First-principles data

compound	case	method	result
aqueous [ZrF(OH)3(H2O)2]	octahedral, singlet	B3LYP-D4/C-PCM with 12 explicit outer waters	Zr–F bond length (avg.) 2.027 Å; mean Zr–O(hydroxido) bond length 2.032 Å; mean zirconium–oxygen distance for inner-sphere water ligands 2.319 Å; count of donated hydrogen bonds to outer-sphere water 6; number of hydrogen bonds donated to the solute by outer-shell water molecules 6
[ZrF3(H2O)5]⁺ cation in water	square antiprismatic, singlet	B3LYP-D4/C-PCM with 12 explicit outer waters	Zr–F bond length (avg.) 2.041 Å; mean zirconium–oxygen distance for inner-sphere water ligands 2.304 Å; count of donated hydrogen bonds to outer-sphere water 10; number of hydrogen bonds donated to the solute by outer-shell water molecules 3
aqueous species ZrF7³⁻	capped octahedral, singlet	B3LYP-D4/C-PCM with 12 explicit outer waters	Zr–F bond length (avg.) 2.091 Å; count of donated hydrogen bonds to outer-sphere water 0.00; number of hydrogen bonds donated to the solute by outer-shell water molecules 11